Computed values

crystal  symmetry  functional  remark  top zone-centre optical mode [cm⁻¹]
CsSbO2  C2/c, monoclinic  r2SCAN  without LO-TO splitting  632
Ca2AuBi  Fm-3m, cubic  PET-OMAD-S (machine-learned potential)  without LO-TO splitting  177
Mo2Ru4RhAl  R-3m, rhombohedral  MACE-MPA-0 (machine-learned potential)  without LO-TO splitting  402
Lu2Hf2O5Se2  I4/mmm, tetragonal  PBEsol  without LO-TO splitting  846